With DFT (PBEsol), we obtain for NbIrSi (space group F-43m) (remark: doubtful) a low-frequency dielectric constant of 29.6. With r2SCAN+rVV10, we obtain for LaInO (space group P4/nmm) a volume of 23.5 Å^3/atom. With MS0, we obtain for CaSn2S3 (space group P-3m1) a CBM effective mass of 0.25 m_0. With RPA@r2SCAN, we obtain for indium vanadate (InVO4) (space group I41/a) a formation energy of -2.11 eV/atom. Calculations on YSc2In3 (space group P4/mmm) with TM (remark: doubtful: it includes the strain energy of another functional's geometry) yield a formation energy of -0.51 eV/atom. With PBE0-1/3, we obtain for PbZn3Te4 (space group R3m) (on the lattice of HgZn3Te4) a calculated E_g^dir of 2.641 eV. Calculations on Ta2W2Nb (space group C2/m) with DFT (PBEsol) yield a DOS within ~0.2 eV of E_F of 0.852 states/eV per atom, a G_H of 65.91 GPa, a Hill-averaged Young's modulus of 181.3 GPa, a Hill-averaged Poisson ratio of 0.375, a longitudinal sound velocity v_l (polycrystalline) of 4.494 km/s and a shear sound speed (polycrystalline) of 2.007 km/s. With DFT-LDA, we obtain for GaGeO3 (space group P-31m) a compression modulus of 135 GPa. With SevenNet-0+D3(BJ) (machine-learned potential), we obtain for La2YCu3O6 (space group C2/m) a formation energy of -2.35 eV/atom. Calculations on MgZnO2 (space group Cmmm) (-0.75% biaxial strain in the (001) plane) with DFT (PBEsol) (remark: without LO-TO splitting) yield a highest phonon wavenumber at q = 0 (without LO–TO splitting) of 599 1/cm. With r2SCAN+D3(BJ), we obtain for LiCaZn4Ga2Al2 (space group C222) a volume of 17.8 Å^3/atom. Calculations on CuPbAsO4 (space group P-1) (-0.75% biaxial strain in the (001) plane) with DFT (PBEsol) yield a low-frequency dielectric constant of 13.5. Calculations on Ni2CoIn3 (space group Cmmm) (on the lattice of Ni2AuIn3) with hybrid DFT (HSE06) yield a DOS within ~0.2 eV of E_F of 0.331 states/eV per atom, a spin polarisation of the electronic states near the Fermi level of -19.35 % and a largest atomic spin magnetic moment of 1.923 Bohr magnetons. Calculations on ordered Mg0.5Hg0.5S (space group I41/amd) with PET-OMAD-S (machine-learned potential) yield a compression modulus of 72 GPa. With DFT (PBEsol), we obtain for Sc2SbAsO6 (space group R3m) a lowest optical phonon frequency at Γ (imaginary shown as negative) of 58.62 1/cm, a relative permittivity ε_r (electronic contribution, averaged over directions) of 4.441, a mean long-wavelength refractive index of 2.107 and a birefringence n_∥ − n_⊥ relative to the optic axis of -0.127. With DFT (r2SCAN), we obtain for TaWMoRh (space group P4mm) a basal-plane resistivity scaling figure of merit (ρ_0λ) of 8.433 10⁻¹⁶ Ω m² and a ρλ figure of merit for c-axis transport of 10.88 10⁻¹⁶ Ω m². Calculations on ordered Sn0.375Si0.625 (space group R3m) with rev-vdW-DF2 yield a formation energy of 0.19 eV/atom. Calculations on RbCsPtF6 (space group P312) with DFT (r2SCAN) yield a volume of 22.0 Å^3/atom. With DFT (PBEsol), we obtain for InAl3Sb4 (space group I4/mmm) a DOS within ~0.2 eV of E_F of 0.535 states/eV per atom, a G_H of 16.75 GPa, a Hill-averaged Young's modulus of 46.30 GPa, a stiffness matrix element C11 of 136.0 GPa, a stiffness matrix element C12 of 30.00 GPa and a stiffness matrix element C13 of 30.36 GPa. Calculations on K3In2GaO6 (space group C2/m) with SevenNet-l3i5 (machine-learned potential) (remark: without LO-TO splitting) yield a highest phonon wavenumber at q = 0 (without LO–TO splitting) of 478 1/cm. Calculations on ordered MgS0.8Te0.2 (space group I-4m2) (-1% biaxial strain in the (001) plane) with SG4 (remark: without LO-TO splitting) yield a highest phonon wavenumber at q = 0 (without LO–TO splitting) of 387 1/cm. Calculations on Zr4N2SbS (space group P-6m2) with DFT (r2SCAN) yield a formation energy of -1.55 eV/atom. With GLLB-SC, we obtain for CaSn2Te3 (space group P-3m1) a calculated E_g of 1.11 eV. Calculations on CaAgZn2Al (space group Imm2) with MACE-MPA-0 (machine-learned potential) yield a formation energy of -0.24 eV/atom.